Within HSE06, RhCo8 (I4/mmm) is found to have a density of states within about 0.2 eV of the Fermi level of 0.407 states/eV per atom, a spin polarisation near the Fermi level of -48.89 % and a largest spin moment on one atom of 2.034 μB.